At the PET-OMAD-S (machine-learned potential) level, TaGe in F-43m (at 4 GPa) (remark: without LO-TO splitting) shows a highest-frequency Γ mode without LO–TO splitting of 260 cm⁻¹.